Calculated properties

When trigonal AlSnO$_3$ (11$\bar{2}$0) (P$\bar{3}$1m) (5.0-Å-thick slab) is calculated with PBEsol, the ionization energy is 6.87 eV.

We ran PBEsol+DMFT on substitutional Cr on the Mn site in tetragonal Ti$_2$MnFePt$_2$Ga$_2$ (P$\bar{4}$m2) (1 of 4 replaced) and found that its largest lasting moment of a d shell in the paramagnet is 1.114 μB and its largest instantaneous moment of a d shell is 1.927 μB.

We ran HSE06 on hexagonal BeHfSi (11$\bar{2}$0) (P6$_3$/mmc) (7.4-Å-thick slab) and found that its computed band gap is 0.00 eV.

We ran r2SCAN on a neutral Pb vacancy (site 1 of 2) in Pb2HfSnO6 (R3) (30-atom cell, from the pure elements) and found that its defect formation energy is 4.56 eV.

We ran r2SCAN on trigonal ordered AlAs$_{0.5}$Sb$_{0.5}$ (11$\bar{2}$0) (P3m1) (4.2-Å-thick slab) and found that its surface energy is 0.53 J/m2.

When orthorhombic Sr$_4$Pt$_2$Cd$_6$Al$_5$Ga$_3$ (Fmm2) is calculated with PET-MAD-S 1.6 (machine-learned potential), the volume is 22.8 Å³/atom.

We ran HSE06 on orthorhombic Cd$_4$MgHgZn$_2$Te$_8$ (Imm2) and found that its energy of mixing from Cd2HgZnTe4 and Cd2MgZnTe4 in the Amm2 structure is 0.572 meV/atom.

We ran PBEsol on TaMnCoGa (F-43m) and found that its density of states within about 0.4 eV of the Fermi level is 0.505 states/eV per atom, its shear modulus (Hill average) is 118.0 GPa, its Young's modulus (Hill average) is 303.2 GPa, its elastic constant C11 is 374.6 GPa, its elastic constant C12 is 165.6 GPa and its elastic constant C44 is 128.0 GPa.

When tetragonal MgAuZn$_2$ (100) (I4/mmm) (4.0-Å-thick slab) is calculated with PBEsol, the surface energy is 1.00 J/m2.

When the (100) surface of PrSF (P4/nmm) (5.8 Å film) is calculated with HSE06, the largest spin moment on one atom is 1.912 μB.

When Y6TaNbO14 (C2) is calculated with HSE06 (remark: doubtful: it includes the strain energy of another functional's geometry), the energy of mixing from Y3TaO7 and Y3NbO7 in the C2221 structure is -0.018 meV/atom.

When a neutral K self-interstitial in trigonal K$_2$MgCoH$_6$ (P$\bar{3}$) (30-site supercell) is calculated with r2SCAN+rVV10, the density of states within about 0.4 eV of the Fermi level is 0.121 states/eV per atom, the spin polarisation near the Fermi level is 99.08 %, the net spin moment of the cell is 4 μB and the largest spin moment on one atom is 0.946 μB.

We ran PBEsol on tetragonal ZrTa$_2$Nb$_3$ (P4/mmm) and found that its volume is 18.3 Å³/atom.

We ran LAK on substitutional Hg on the Al site (next to 2 Ni and 6 Ru) in rhombohedral Ru$_6$NiAl$_7$ (R$\bar{3}$) (1 of 14 replaced) and found that its density of states within about 0.4 eV of the Fermi level is 0.601 states/eV per atom.

When orthorhombic Y$_4$AsSe$_3$ (Cmmm) is calculated with r2SCAN, the lattice constant a is 8.185 Å, the lattice constant b is 11.57 Å and the lattice constant c is 4.083 Å.

We ran r2SCAN on tetragonal Pr$_2$O$_2$Te (101) (I4/mmm) (3.8-Å-thick slab) and found that its ionization energy is 3.30 eV.

We ran PBEsol on orthorhombic AlNbO$_4$ (010) (P2$_1$2$_1$2) (4.9-Å-thick slab) and found that its electron affinity is 3.99 eV.

We ran r2SCAN on Ga substituting for Al in Sc9ZrAl2 (P4/mmm) (1 in 4) and found that its substitution energy is -0.28 eV.

We ran HSE06 on the (100) surface of MgRuGa (Amm2) (14.7 Å film) and found that its density of states within about 0.2 eV of the Fermi level is 0.283 states/eV per atom.

When a neutral In-on-Ga antisite (next to 1 P and 3 Sb) in In2Ga2PSb3 (P3m1) (32-atom cell, from the pure elements) is calculated with OFR2 (remark: doubtful: it includes the strain energy of another functional's geometry), the defect formation energy is 0.10 eV.

We ran LDA on the neutral Ba vacancy in monoclinic BaP$_2$O$_4$H$_4$ (P2/c) (relative to the pure elements, supercell of 44 atoms) (remark: doubtful: it includes the strain energy of another functional's geometry) and found that its defect formation energy is 11.28 eV.

When rhombohedral ZnCdGe$_2$O$_6$ (R3) is calculated with r2SCAN, the mean electron mass is 0.22 m_e.

We ran LDA on Cl substituting for S in W2SSeTe2 (P3m1) (1 in 4) (remark: doubtful: it includes the strain energy of another functional's geometry) and found that its substitution energy is 1.32 eV.

When triclinic Ag$_3$Au$_3$Sn$_4$Sb$_4$ (P$\bar{1}$) is calculated with PBEsol, the computed band gap is 0.00 eV.